Crystal & Space group & Functional & Net moment [μB per atom] \\
\hline
GdRuGe & Pnma & r2SCAN & 2.44 \\
K$_3$VO(CO$_3$)(O$_2$)$_2$ & Cm & r2SCAN & 0.00 \\
NaGeSbO$_5$ & C2/c & PBE & 0.00 \\
LiMg$_3$Mn$_2$Te$_6$ & P1 & r2SCAN & 0.00 \\